Computed values

| Compound | Space group | Method | Remark | Highest optical phonon frequency at Γ [cm^-1] |
|---|---|---|---|---|
| monoclinic Ga$_{2}$InP$_{3}$ | Cc | GFN1-xTB (tight binding) | without LO-TO splitting | 352 |